DFT results

dried a-SiO2 slab with a free OH coverage of 1.4 nm⁻² and strained Si exposed at the surface, C atom (in C2H6Al; bonded to 3 H and Al; one of 2 alike) of reacted AlMe3 (split into C2H6Al (on O) and CH3 (on Si)), surface coverage 0.69 nm⁻²
functional: PBEsol ΔSCF on r2SCAN+rVV10 geometries
remark: its lab check passed, but had no case like this; one small patch, and a learned potential made the glass; the surface is metastable, as it has a lower form; other products may be lower
EB(C 1s) (adsorbate-free surface E_vac = 0, calibrated to one experimental line): 289.02 eV